Calculated properties

Q: What does r²SCAN give for the Ir2MgY2 (1 1 2) surface (space group Immm)?
A: The vacuum work function is 3.57 eV.

Task: estimate the HSE result for Zn16SbS15 (space group I-43m).
Answer: calculated band-gap energy 0.00 eV